| crystal | space group | theory | density of states within about 0.2 eV of the Fermi level [states/eV per atom] |
|---|---|---|---|
| AlTi4SiC2 | P-6m2, no. 187 | HSE06 | 0.293 |